Simulation summary

When the reaction [C3H4F3S]* + HfCl4 → Cl* + [C3H4F3S]HfCl3 at a full inhibitor layer of CF3C2H4SH (bound by CF3C2H4SH + OH* → C3H4SF3* + H2O; 3.3 per nm²), less one molecule per cell, on amorphous HfO2 with 6.7 OH/nm² (surface cell area 1.19 nm²) is calculated with ωB97M-V//r2SCAN+rVV10 (remark: not checked against measurements; in the adsorbed product the ligand only bridges to the surface; one patch of a glass that a learned potential made), the reaction energy with the products still adsorbed, referenced to the separated reactants is -0.75 eV.
We ran HSE06-D3(BJ)//r2SCAN+rVV10 on the reaction Ru(tmm)(CO)3 → Ru(tmm)(CO)2* + CO (Ru(tmm)(CO)3 = tricarbonyl(trimethylenemethane)ruthenium) at a full inhibitor layer of ethanol (bound by EtOH + OH* → C2H5O* + H2O; 5.7 per nm²), less one molecule per cell, on native cobalt oxide, modelled as wurtzite CoO(0001) with 5.7 bridging OH/nm² (surface cell area 1.40 nm²) (remark: not checked against measurements) and found that its reaction energy with the products still adsorbed, referenced to the separated reactants is 1.91 eV and its energy of the separated products relative to the separated reactants is 1.92 eV.
We ran r2SCAN+rVV10 on the reaction [C8H17S]* + MoCl5 → Cl* + [C8H17S]MoCl4 at a full inhibitor layer of 1-octanethiol (bound by OctSH → C8H17S* + ½ H2; 6.1 per nm²) on clean W(110) (surface cell area 1.48 nm²) (remark: not checked against measurements; other bonds change too) and found that its reaction energy with the products still adsorbed, referenced to the separated reactants is 0.30 eV.
We ran HSE06-D3(BJ)//r2SCAN+rVV10 on the reaction O-H* + HfCp(NMe2)3 → O-Hf(C5H5)(NMe2)2* + HNMe2 (HfCp(NMe2)3 = (cyclopentadienyl)tris(dimethylamido)hafnium) at a full inhibitor layer of (dimethylamino)dimethyl(octyl)silane (bound by SiMe2(nOct)(NMe2) + H* → SiC10H23* + C2H7N; 2.8 per nm²), less one molecule per cell, on amorphous SiO2 with 4.1 OH/nm² (surface cell area 1.45 nm²) (remark: not checked against measurements; one patch of a glass that a learned potential made; the reference layer relaxed to a lower form; the slab has a lower form) and found that its reaction energy with the products still adsorbed, referenced to the separated reactants is -0.47 eV.